rhombohedral HgB2TiO6 (R-3, rhombohedral) (+1.5% biaxial strain in (0001), no Poisson relaxation) was studied in PBEsol, where its mean distance to the nearest neighbour equals 1.549 Å, its shortest distance from B to its first shell of neighbours equals 1.386 Å and its longest distance from B to its first shell of neighbours equals 1.386 Å.
Within PBE, B2 RuAl (Pm-3m) (on the lattice of RuSi) is found to have a mean distance to the nearest neighbour of 2.543 Å and a mean distance from the Al site to its 8 nearest neighbours of 2.543 Å.
CdI2-type titanium ditelluride (in the ZrTe2 lattice) was studied in PBE+D3(BJ), where its mean distance to the nearest neighbour equals 2.792 Å and its mean distance from the Ti site to its 6 nearest neighbours equals 2.792 Å.
Within r²SCAN, alpha-lithium metaborate (-1.5% biaxial strain in (001), no Poisson relaxation) is found to have a mean distance to the nearest neighbour of 1.481 Å, a shortest distance from Li to its first shell of neighbours of 1.892 Å and a longest distance from Li to its first shell of neighbours of 1.952 Å.
Within r²SCAN, trigonal AlGaInP3 (P3m1, trigonal) (in the InGaAlAs3 lattice) is found to have a mean distance to the nearest neighbour of 2.475 Å and a mean distance from the P site to its 4 nearest neighbours of 2.521 Å.
Within PBE, orthorhombic CuMg2O3 (Immm, orthorhombic) (under uniaxial strain of +1.6% in the [010] direction, other dimensions fixed) is found to have a mean distance to the nearest neighbour of 2.124 Å, a shortest distance from Mg to its first shell of neighbours of 2.115 Å and a longest distance from Mg to its first shell of neighbours of 2.156 Å.
Within PBEsol, trigonal ZrSi2C2Sn (P3m1, trigonal) (in the GeSi2C2Sn lattice) is found to have a mean distance to the nearest neighbour of 1.964 Å and a mean distance from the Zr site to its 3 nearest neighbours of 2.557 Å.
Within PBEsol, alpha-cristobalite germanium dioxide (P41212, tetragonal) (+2.4% biaxial strain in (001), no Poisson relaxation) is found to have a mean distance to the nearest neighbour of 1.752 Å, a shortest distance from O to its first shell of neighbours of 1.752 Å and a longest distance from O to its first shell of neighbours of 1.756 Å.
Within PBEsol, tetragonal Zr2CaBaO6 (I-42m, tetragonal) (in the BaCaTi2O6 lattice) is found to have a mean distance to the nearest neighbour of 2.087 Å and a mean distance from the Zr site to its 6 nearest neighbours of 2.008 Å.
Within r²SCAN, a freestanding sheet of Ge2Sc2S5 is found to have a mean distance to the nearest neighbour of 2.597 Å, a height between the outermost atoms of 12.11 Å, a lattice constant a of 3.775 Å and a mean distance from the Sc site to its 6 nearest neighbours of 2.626 Å.
Within PBE, monoclinic Ga8As5Sb3 (Cm, monoclinic) (under uniaxial strain of +1.5% in the [001] direction, other dimensions fixed) is found to have a mean distance to the nearest neighbour of 2.534 Å, a shortest distance from As to its first shell of neighbours of 2.479 Å and a longest distance from As to its first shell of neighbours of 2.580 Å.
Within PBE+D3(BJ), In3GaTe2Se2 (P3m1) (+1% biaxial strain in the (0001) plane, other dimensions held) is found to have a mean distance to the nearest neighbour of 2.709 Å, a shortest distance from Ga to its first shell of neighbours of 2.632 Å and a longest distance from Ga to its first shell of neighbours of 2.705 Å.
Within PBEsol, a freestanding sheet of NiCl2 (nickel chloride) is found to have a mean distance to the nearest neighbour of 2.357 Å, a height between the outermost atoms of 2.581 Å, a lattice constant a of 3.415 Å and a mean distance from the Cl site to its 3 nearest neighbours of 2.357 Å.
A freestanding sheet of VSSe (biaxially strained in plane by +1%) was studied in PBE, where its mean distance to the nearest neighbour equals 2.424 Å, its height between the outermost atoms equals 3.077 Å, its shortest distance from V to its first shell of neighbours equals 2.375 Å and its longest distance from V to its first shell of neighbours equals 2.522 Å.
Within PBEsol, orthorhombic Ni5PtSi3 (Amm2, orthorhombic) (+2.4% biaxial strain in (001), no Poisson relaxation) is found to have a mean distance to the nearest neighbour of 2.317 Å.
monoclinic Si2CGe (Cm, monoclinic) (under uniaxial strain of +2.4% in the [100] direction, other dimensions fixed) was studied in PBEsol, where its mean distance to the nearest neighbour equals 2.034 Å, its shortest distance from Ge to its first shell of neighbours equals 2.281 Å and its longest distance from Ge to its first shell of neighbours equals 2.487 Å.
cubic NbSc3N4 (Pm-3m, cubic) (in the HfSc3N4 lattice) was studied in PBEsol, where its mean distance to the nearest neighbour equals 2.234 Å and its mean distance from the Nb site to its 6 nearest neighbours equals 2.234 Å.
Within r²SCAN, tetragonal Nb2LaKO6 (P4/mmm, tetragonal) (strained +3.6% in shear between [001] and [100]) is found to have a mean distance to the nearest neighbour of 2.166 Å, a shortest distance from Nb to its first shell of neighbours of 1.987 Å and a longest distance from Nb to its first shell of neighbours of 2.034 Å.
Within r²SCAN, Ag2CuIn (P3m1) (+4.5% shear strain between [11-20] and [0001]) is found to have a mean distance to the nearest neighbour of 2.706 Å, a shortest distance from In to its first shell of neighbours of 2.711 Å and a longest distance from In to its first shell of neighbours of 3.097 Å.
Al (Fm-3m) (-3.6% biaxial strain in the (110) plane, other dimensions held) was studied in PBE, where its mean distance to the nearest neighbour equals 2.752 Å, its shortest distance from Al to its first shell of neighbours equals 2.752 Å and its longest distance from Al to its first shell of neighbours equals 2.855 Å.
Within LDA, orthorhombic W3V2Zr (Cmmm, orthorhombic) (in the TaV2W3 lattice) is found to have a mean distance to the nearest neighbour of 2.569 Å and a mean distance from the Zr site to its 14 nearest neighbours of 2.969 Å.
orthorhombic PdPtSi2 (Pmn21, orthorhombic) (under uniaxial strain of +2% in the [010] direction, other dimensions fixed) was studied in PBE, where its mean distance to the nearest neighbour equals 2.458 Å, its shortest distance from Si to its first shell of neighbours equals 2.449 Å and its longest distance from Si to its first shell of neighbours equals 2.897 Å.
SmB5P (P4mm) (+3.6% uniaxial strain along [001], other dimensions held) was studied in PBE, where its mean distance to the nearest neighbour equals 1.878 Å, its shortest distance from P to its first shell of neighbours equals 1.910 Å and its longest distance from P to its first shell of neighbours equals 2.066 Å.
Sr6SiGeO2 (Imm2) (on the lattice of Ca6SiGeO2) was studied in PBE, where its mean distance to the nearest neighbour equals 2.508 Å and its mean distance from the Sr site to its 2 nearest neighbours equals 2.392 Å.
TaNbAs2O10 (Pm) (on the lattice of TaNbV2O10) was studied in PBE, where its mean distance to the nearest neighbour equals 1.806 Å and its mean distance from the As site to its 5 nearest neighbours equals 1.867 Å.
Within LDA, HfTi3O8 (C222) (+2.4% uniaxial strain along [010], other dimensions held) is found to have a mean distance to the nearest neighbour of 1.931 Å, a shortest distance from Ti to its first shell of neighbours of 1.905 Å and a longest distance from Ti to its first shell of neighbours of 2.060 Å.
trigonal Sn2Si5Ge (P3m1, trigonal) (under uniaxial strain of +1% in the [11-20] direction, other dimensions fixed) was studied in r²SCAN, where its mean distance to the nearest neighbour equals 2.455 Å, its shortest distance from Si to its first shell of neighbours equals 2.386 Å and its longest distance from Si to its first shell of neighbours equals 2.605 Å.
Within PBE, tetragonal VMgPCl (P4/mmm, tetragonal) (-2.25% biaxial strain in (001), no Poisson relaxation) is found to have a mean distance to the nearest neighbour of 2.558 Å, a shortest distance from Cl to its first shell of neighbours of 2.558 Å and a longest distance from Cl to its first shell of neighbours of 2.575 Å.
Within rev-vdW-DF2, trigonal Mo3WSe3Te5 (P3m1, trigonal) (strained +1.12% in shear between [1-100] and [0001]) is found to have a mean distance to the nearest neighbour of 2.655 Å, a shortest distance from Te to its first shell of neighbours of 2.713 Å and a longest distance from Te to its first shell of neighbours of 2.725 Å.
Within PBEsol, RbSn2AsBr2 (P-6m2) (+2.25% shear strain between [1-100] and [11-20]) is found to have a mean distance to the nearest neighbour of 3.100 Å, a shortest distance from As to its first shell of neighbours of 2.932 Å and a longest distance from As to its first shell of neighbours of 2.957 Å.
Within r²SCAN, monoclinic Al2Ga2N3Sb (Pm, monoclinic) (-2.25% biaxial strain in (001), no Poisson relaxation) is found to have a mean distance to the nearest neighbour of 1.979 Å, a shortest distance from N to its first shell of neighbours of 1.799 Å and a longest distance from N to its first shell of neighbours of 1.954 Å.
Within PBE, rhombohedral ScIn3O6 (R3, rhombohedral) (in the In3GaO6 lattice) is found to have a mean distance to the nearest neighbour of 2.090 Å and a mean distance from the Sc site to its 6 nearest neighbours of 2.119 Å.